orthorhombic NiSi (nickel monosilicide) (Pnma), Ga at the Si position, MnP-type, supercell with 96 lattice sites by r2SCAN (remark: not checked against measurements) -> energy gain over Ga substituting on the Ni sublattice, Si-rich chemical-potential limit 1.83 eV, energy by which this site is favored over interstitial Ga, Si-rich conditions 3.31 eV